PBEsol predicts that Hf$_{0.5}$Zr$_{0.5}$O$_2$ (polar orthorhombic, No. 29) doped with La and V on 9.38% and 9.38% of the cation sites respectively (σ = 0, Hf$_{13}$Zr$_{13}$La$_3$V$_3$O$_{64}$ SQS (one configuration), monodomain, direction 1 = longest axis, direction 3 = +P defined from the fluorite structure) (remark: not checked against measurements; the polar phase is strongly distorted) has an e$_{31}$ of -3.97 C/m2, an e$_{32}$ of -2.53 C/m2, an e$_{15}$ of -0.48 C/m2 and an e$_{24}$ of 0.84 C/m2.